First-principles data

r²SCAN+rVV10//rev-vdW-DF2 gives the reaction Ru(dmbd)(CO)3* → Ru(CH3C(CH)C(CH2)CH3)(CO)3* + H* on Ru(0001) precovered with 7.5 NH per nm² (1.59 nm² cell, dmbd: 2,3-dimethylbutadiene) (remark: the same calculation in rev-vdW-DF2 missed its lab check on clean surfaces' barriers; it binds differently on the clean surface) a ΔΔE_TS (covered − clean, each vs. gas phase) of 1.76 eV.